the aqueous cleavage of the Si-N bond of Si(NH2)2F-NHSiH3 (a cluster model of silicon nitride) by HF, 2 further explicit waters, etchant at 1 mol/L, associative path; ωB97M-V/SMD//B3LYP-D4 (remark: this method missed its lab check; the vibrations don't confirm a saddle); ΔE_elec(separated reactants → TS5, Si–N bond breaking): -109.0 kJ/mol